Q: What does SG4 give for Zn substituting for Ge (site 1 of 3) in La2Cu4Ge3As [P4mm] (1 in 9) (remark: doubtful: it includes the strain energy of another functional's geometry)?
A: The substitution energy is 0.89 eV.